Simulation summary

| Formula | Symmetry | System | Functional | Remark | Result |
|---|---|---|---|---|---|
| amorphous In-Ga-Zn oxide (In:Ga:Zn = 3:2:1) | - | In atom (bonded to 5 O; to 6 O without the defect; 3.83 Å from the defect) at an O vacancy (charge 0; the missing O was bonded to 1 In and 2 Ga; nearest metals In at 1.7 Å, Ga at 1.8 Å, Ga at 2.6 Å, Ga at 3.1 Å and In at 3.8 Å) | r2SCAN | such values missed their lab check, which had only other elements; a learned potential made the glass | nuclear quadrupole interaction constant C_Q(¹¹⁵In) -140 MHz; EFG asymmetry parameter η 0.79 |
| non-crystalline In–Ga–Zn oxide with [In]:[Ga]:[Zn] = 1:3:2 | - | In atom (neighbours O at 2.07, 2.22, 2.24, 2.25, 2.26 and 2.32 Å; nearest metal Ga at 3.10 Å), quenched structure 8, no defects | LAK ΔSCF on r2SCAN geometries | not checked against measurements; a learned potential made the glass | In 3d BE shift vs. mean In BE of the defect-free film 0.21 eV |
| C dangling bond (backed by three C) with added H near the interface of SiO2 on diamond(111) | - | 0.9 Å into the diamond from interface 1 | r2SCAN | one site in one model; this method missed its lab check | d(C-H), q = 0 1.085 Å; harmonic C-H stretch wavenumber, charge state 0 3145 1/cm; anharmonically corrected C-H stretching frequency, q = 0 3031 1/cm; harmonic C–²H stretching frequency, charge state 0 2309 1/cm; anharmonic C-D stretch wavenumber at charge state 0 2247 1/cm |
| HfO2/SiO2 on Si0.75Ge0.25(001) pseudomorphically strained to Si | - | added Cl atom (bonded to 1 Si at 2.07 Å; 1.5 Å into the amorphous SiO2 from the Si0.75Ge0.25/SiO2 interface at the channel's upper face) at a Si dangling bond (backed by two Si and one Ge) with added Cl (charge 0; 0.5 Å into the amorphous SiO2 from the Si0.75Ge0.25/SiO2 interface at the channel's upper face) in a stack | HSE06 ΔSCF | atoms' shifts narrowly missed their lab check; one small model of the interface; the alloy is an ordered stand-in | Cl 2p3/2 core-level energy below the Si0.75Ge0.25 valence band maximum, with one-point calibration to experiment 198.67 eV |
| clean Ge(111)-2×2 with adatoms | - | reaction SnCl4(g) → SnCl3* + Cl* (dissociative adsorption; SnCl3 goes to the Ge rest atom and Cl to the Ge adatom) at an adatom and the nearest rest atom (bare Ge and bare Ge), 1.66 nm² cell | r2SCAN+rVV10 | - | zero-point vibrational energy (ZPVE) correction to the barrier height, measured from the adsorbed state 0.00 eV; ΔZPE of the transition state relative to the separated reactants 0.01 eV; ZPE shift of the initial-state adsorption energy (before reaction) 0.01 eV; ΔZPE of reaction (separated reactants → product) 0.02 eV |
| Si(100)-(2×1) with F-saturated dimers (1 F on each dimer Si) | - | one impact of a neutral 5 eV H atom, θ = 0°, impact point 0.1 Å from the uppermost Si atom, impact parameter 0.59 Å to an F at +1.5 Å and 0.10 Å to an Si at 0 Å relative to the top, T_s = 0 K, depth positive below the highest host atom, negative above | r2SCAN molecular dynamics | one trajectory, not a mean | depth z of the projectile 0.3 fs into the simulation -4.28 Å; depth z of the projectile 2.3 fs into the simulation -3.65 Å; depth z of the projectile 4.4 fs into the simulation -3.02 Å; depth z of the projectile 6.6 fs into the simulation -2.39 Å; depth z of the projectile 9.1 fs into the simulation -1.80 Å; depth z of the projectile 11.6 fs into the simulation -1.44 Å |
| monoclinic ZrO2 | - | C(i) defect, spin magnetic moments of 1 and 0 μB in charge states -1 and -2, respectively, metastable in charge state -2 | HSE06 | one charge is never the lowest (negative U); the host also self-traps holes; such energies were too low in their lab check | vertical emission energy for radiative capture of a hole by the defect in charge state -2 2.51 eV; E_opt (vertical), hole photoionization to the valence band from charge -1 4.85 eV |
| adsorbed Y monomer on clean θ-TaN(0001) (Ta-terminated) | - | - | RPBE | the same calculation in r2SCAN+rVV10 missed its lab check on barriers | E_a for hopping along the fast-diffusion direction 0.105 eV |
| gas-phase ligand exchange PtH2(CH3)Cp + SiH4 → PtH3Cp + SiH3CH3 | - | - | PW6B95-D3(BJ)//ωB97X-D3(BJ) | not checked against measurements; part of the path wasn't followed, so the barrier may be higher; a far lower saddle may exist | enthalpy of the singlet transition state relative to the separated reactants at 298 K 177.0 kJ/mol |
| rutile-phase TiO2 containing 1 In in place of Ti and 1 F in place of O per 16 formula units | - | space group Cm, lowest-energy configuration sampled, fully relaxed at zero pressure, a ≤ b in the parent rutile frame | LDA | not checked against measurements | cell parameter a 4.574 Å; b 4.574 Å; c lattice parameter 2.941 Å; V/f.u. 30.77 Å³; max. cell-angle deviation from 90° 0.3 degrees |
| amorphous Ga-Zn oxide (Ga:Zn = 1:2) | - | Ga atom (bonded to 4 O; 2.93 Å from the defect) at interstitial H (charge -1; as H on metal; nearest metals Zn at 1.6 Å, Zn at 2.0 Å, Zn at 2.4 Å, Ga at 2.5 Å and Ga at 2.9 Å) | HSE06 on r2SCAN geometries | such values missed their lab check; a learned potential made the glass; usually not the lowest form at this charge; includes a lasting rearrangement of the glass | ⁷¹Ga NMR quadrupolar coupling parameter C_Q 16.0 MHz |
| metathesis reaction NbBr5 + SiH2Cl2 → NbHBr4 + SiHBrCl2 in the gas phase | - | - | PBE0-D3(BJ)//ωB97X-D3(BJ) | not checked against measurements | enthalpy of the singlet transition state relative to the separated reactants at 298 K 49.4 kJ/mol |
| a-GeSe2 | - | one HCl molecule, at one cell's bottleneck, in a ring of 10 Ge and 10 Se atoms, centred 2.49 Å from the nearest atom of the undisturbed glass, closest contact H to Se 2.03 Å | r2SCAN+rVV10 | a learned potential made the glass | diffusion jump length λ 6.3 Å; Δr_max of the glass atoms (initial to final state of the jump) 0.2 Å; single-hop migration barrier from the shallower site (coarser settings) 0.58 eV; activation energy for that single hop out of the deeper well (coarser computational settings) 0.71 eV |
| monoclinic (P21/c) HfO2 with La on 6.25% of the cation sites and P on 6.25% of the cation sites | - | stress-free, one quasi-random Hf28La2P2O64 cell | r2SCAN+rVV10 | not checked against measurements; the polar phase is strongly distorted | energy relative to the polar orthorhombic Pca2_1 phase -33.6 meV per formula unit |
| ZrB2 | P6/mmm | V migration by the interstitial mechanism | PBEsol on r2SCAN geometries | not checked against measurements; may not be converged with the cell's size | dissolution energy of V at the rate-limiting saddle point (reference: bulk vanadium) 11.02 eV |
| non-crystalline In–Ga–Zn oxide with [In]:[Ga]:[Zn] = 1:4:1 | - | O atom (bonded to 2 Ga and 1 Zn at 1.83 to 1.99 Å), quenched structure 3, no defects | LAK on r2SCAN geometries | such values missed their lab check; a learned potential made the glass | ¹⁷O C_Q 5.40 MHz |
| S-doped 3C-SiC (F-43m) with 3.12% of the Si sites substituted (1.5×10²¹ cm⁻³) | - | neutral dopants in a periodic supercell, lattice constants fixed at the undoped r2SCAN values, 3m site symmetry, without SOC | HSE06 on r2SCAN geometries | not checked against measurements | theoretical mean energy of the in-gap impurity band above the valence band maximum 1.41 eV; theoretical lower edge of the in-gap impurity band relative to the VBM 1.06 eV; theoretical upper limit of the impurity-induced band of gap states above the valence band maximum (VBM) 1.51 eV; occupied fraction of the impurity-derived gap states 100 %; proportion of the impurity-induced gap states residing on sulfur 24 %; projection of the in-gap impurity band onto the atoms adjacent to S 38 % |
| SiHCl* decomposition to SiCl* + H* over Co/Si-terminated CoSi(100) with 13.7 atoms/nm² of predeposited silicon | - | A = 1.17 nm² | optB88-vdW//rev-vdW-DF2 | the same calculation in rev-vdW-DF2 missed its lab check on clean surfaces' barriers; the surface itself rearranges | activation energy from the adsorbed reactant 0.54 eV; transition-state energy relative to the separately adsorbed products 1.07 eV; change in transition-state energy from the clean surface, with both energies relative to the gas 0.66 eV |
| added chlorine atom in amorphous Mo2C | - | in one cell, at the highest saddle of the easiest endless path, with nearby atoms Mo 2.25, Mo 2.30, Mo 2.32, Mo 2.38, C 2.56, Mo 2.72, Mo 2.86 Å away | r2SCAN | a learned potential made the glass | Cl net atomic charge (Bader partitioning) -0.79 e; approx. partial volume V_Cl 14.0 Å³; maximum host-atom displacement d_max (found for carbon) 1.83 Å |
| tetragonal SrTiO3 | - | Os(Ti) defect, μ_tot(q = +4) = 0 μB, μ_tot(q = +3) = 1 μB | DD-r2SCAN | depends on the cell's size; may include a distortion of the host itself; such values missed their lab check | vertical PL energy, conduction band electron captured by the defect at q = +4 2.13 eV; vertical defect-to-conduction-band transition energy, initial charge +3 3.67 eV; vertical emission energy for radiative capture of a hole by the defect in charge state +3 0.08 eV; E_opt (vertical), hole photoionization to the valence band from charge +4 1.62 eV |
| bare RuAl (110) substrate | - | C atom (bonded to O and Co, and to Ru of the surface; one of 2 alike) of intact adsorbed dicobalt hexacarbonyl tert-butylacetylene, adsorption density 1.00 nm⁻² | r2SCAN ΔSCF on r2SCAN+rVV10 geometries | its lab check passed, but had no case like this; partly dissociated, with a bond stretched by over 18%; at best metastable, as a reacted form is lower | BE(C 1s) relative to the Fermi edge with single-line experimental calibration 285.22 eV |
| C diffusion along the coincidence interface of Cu(111) with two sheets of graphene | - | near-coincidence match of 12:13 surface cells, in-plane rotation 16.1°, misfit accommodated by straining graphene -1.5% and -1.5% | r2SCAN+rVV10 | the same calculation in r2SCAN missed its lab check; an idealized interface | solute segregation energy from the preferred site in bulk copper (negative for binding) -0.25 eV |
| baddeleyite-type HfO2 | - | Si(Hf)–H(i) pair, μ_tot(q = +1) = 0 μB, μ_tot(q = 0) = 1 μB | DD-r2SCAN | one charge is never the lowest (negative U); one vibration describes it poorly; other motions may carry the capture; the host also self-traps holes; from an extrapolated curve; such barriers missed their lab check, and real ones can be far lower | E_b (Marcus), hole capture, q = 0 0.39 eV |
| hafnon (HfSiO4) | - | Ti(Hf)–Va(O) pair, charge +1, spin 1/2, about Cs symmetry, nucleus: O with 1 Si at 1.62 Å, 1 Hf at 2.09 Å and 1 Ti at 2.16 Å, 2.16 Å from the atom with the most spin, mean of 2 alike | HSE06 | the sign means little, as η is near 1 | nuclear quadrupole coupling constant of ¹⁷O -2.78 MHz; EFG asymmetry parameter η 0.90 |